DFT results

HSE06 hybrid DFT run on NiGaF6 in R-3, (10-10) surface, 7.1 Å film (remark: doubtful: this k-mesh is coarse for a metal) finished: conduction band minimum below the vacuum level = 8.43 eV
HSE06 hybrid DFT run on Yb2OS2 in P21/c, (010) surface, 10.0 Å film (remark: 4f levels left out) finished: conduction band minimum below the vacuum level = 3.09 eV